Within r2SCAN on HSE06 geometries, Ca on Al's site next to Zr on Al's site in wurtzite AlN in P63mc (charge +1, spin 1/2, about C1 symmetry, nucleus: N with 4 Al at 1.85 to 1.91 Å, 2.78 Å from the atom with the most spin) (remark: in a test radical the isotropic part was over 25% off the all-electron value) is found to have a ¹⁴N Fermi contact hyperfine constant of 4.25 MHz and a ¹⁴N anisotropic hyperfine constant b (A∥ = a + 2b) of 3.31 MHz.

Os_{Ga} in GaN (charge 0, spin 1/2, about Cs symmetry, nucleus: N with 3 Ga at 1.93 to 1.96 Å and 1 Os at 1.98 Å, 1.98 Å from the atom with the most spin) was studied in HSE06 hybrid DFT, where its ¹⁴N Fermi contact hyperfine constant equals 2.10 MHz, its ¹⁴N anisotropic hyperfine constant b (A∥ = a + 2b) equals 3.60 MHz, its CQ(¹⁴N) equals -0.83 MHz, its nuclear quadrupole coupling asymmetry η equals 0.79, its Voronoi spin population of the atom equals 0.052 electrons and its Ns↑ − Ns↓ in the atom's PAW sphere equals 0.001 electrons.